Task: estimate the HSE06 ΔSCF on r2SCAN+rVV10 geometries result for a Sn atom (in C4H12N2Sn; bonded to 2 N, and to O of the surface) of the adsorbed product of the step O-Sn(NMe2)3* + H → O-Sn(NMe2)2* + HNMe2 (earlier: Sn(NMe2)4 binds at O-H and loses NMe2 as HNMe2) on α-cristobalite SiO2(101) surface with 4.9 single silanol groups per nm² (surface coverage 0.61 nm⁻²) (remark: not checked against measurements; the product may have lower forms).
Answer: core-level Sn 3d5/2 binding-energy shift (relative to Sn bonded to 4 N in gaseous Sn(NMe2)4) 0.45 eV

Task: estimate the PBEsol ΔSCF on r2SCAN+rVV10 geometries result for a Sn atom (in C4H12N2Sn; bonded to 2 N, and to 2 Cl of the surface) of reacted Sn(NMe2)4 (split into C4H12Cl2N2Sn (with Cl2 from the slab, with no bond to the surface) and 2 × C2H6N (on Si)) on Cl-terminated Si(100)-(2×1) (one Cl per dimer atom) (surface coverage 0.85 nm⁻²) (remark: not checked against measurements; other products may be lower; less sure, as electrons probably drifted into a level that the hole pulls down).
Answer: core-level Sn 3d5/2 binding-energy shift (relative to Sn bonded to 4 N in gaseous Sn(NMe2)4) 0.55 eV